Compound, Space group, System, Functional, Density of electronic states g(E) within roughly 0.4 eV on either side of the Fermi level [states/eV per atom]
Y2Pt4InGa3, No. 115, "neutral Va_Ga (5-fold site), 30-atom supercell", GGA-PBEsol, 0.482
ScNi2Al, No. 225, "Zn_Ni, 1/16 substitution", DFT-LDA, 0.611
V6Cr5Al, No. 71, "Fe_V (next to 2 Al, 6 Cr and 6 V), x_Fe = 8.33%", GGA-PBEsol, 0.832
Mo3Ru2Ni, P-6m2, -, HSE, 0.628
Zn4CdIn3Ga4, I4mm, -, DFT-LDA, 0.392
HfWSi, No. 62, "Re_W, 1/8 substitution", GGA-PBEsol, 0.449
Sc4C2SbP, No. 187, "Bi_Sb, 1/4 substitution", r2SCAN-L, 0.232
Ca9Mg9Pd16Au2Si18, No. 12, large pair separation, HSE, 0.342